Calculated properties

Calculations on Nb₂Bi (I4/mmm, tetragonal) with DFT (PBE) yield a calculated density of 10.61 g/cm³, an energy relative to competing phases of 193 meV/atom, a cohesive energy per atom of 5.31 eV/atom and a N(EF) of 1.03 per eV per atom.
With r2SCAN meta-GGA, we obtain for YbB2 (P6/mmm) a magnetic moment of 0.00 Bohr magnetons per atom.